At the r²SCAN+rVV10 level, the reaction Ti-O + NH3 → Ti-NH2 + H-O of one molecule with one Ti-O bond in SrTiO3 (amorphous) (at one 1.98 Å bond picked for a low transition state and for a low product, with the attacked Ti bonded to 5 O, and the leaving O to 3 Ti and 1 Sr at angles of 96°, 107° and 156° to the bond) (remark: not checked against measurements; a learned potential made the glass; other bonds change too; the search is unsure in glasses with a metal) shows an energy of the molecule beside the bond before it reacts (relative to the free gas and the empty glass) of -0.05 eV.
At the harmonic transition-state theory on optB88-vdW//rev-vdW-DF2 level, the elementary step CH3CHC* + * → CH2CHC* + H* on Ni2Al3(10-11) with Al termination (remark: the same calculation in rev-vdW-DF2 missed its lab check on barriers) shows a log10 of the forward rate constant in s⁻¹ (200 °C) of 2.6, a log10 of the forward rate constant in s⁻¹ (300 °C) of 4.4, a log10 of the forward rate constant in s⁻¹ (400 °C) of 5.6 and a log10 of the backward rate constant in s⁻¹ (300 °C, per site at unit coverages) of 3.1.
According to HSE06 on r²SCAN geometries, an In atom (neighbours O at 2.06, 2.12, 2.14, 2.21 and 2.29 Å; nearest metal In at 3.12 Å; 2.2 Å from the defect) at an O vacancy (charge +2; the missing O was bonded to 2 In and 1 Ga; nearest metals In at 2.2 Å, In at 2.3 Å, Ga at 2.8 Å, Ga at 3.3 Å and Ga at 3.5 Å) in amorphous In-Ga oxide (In:Ga = 1:2) (remark: such values missed their lab check, which had only other elements; a learned potential made the glass; includes a lasting rearrangement of the glass) has a quadrupole coupling C_Q of ¹¹⁵In of 173 MHz and a field-gradient asymmetry η of 0.37.
At the one-shot HSE06 on r²SCAN+rVV10 orbitals and geometries level, a vacuum-separated Hf0.5Zr0.5O2 (011) slab containing 8 cation planes and constructed from the antipolar orthorhombic structure (space group Pbca) (indexed using lattice parameters 10.0, 5.2 and 5.1 Å, alternating planes of hafnium and zirconium, uptake of 3 H2O per 73 Å² cell on each face) (remark: not checked against measurements; sensitive to the arrangement of H; the k-mesh can miss a band edge) shows an electron affinity (from the bulk band edge, face with the higher vacuum level) of 1.93 eV and an electron affinity (from the bulk band edge, face with the lower vacuum level) of 1.81 eV.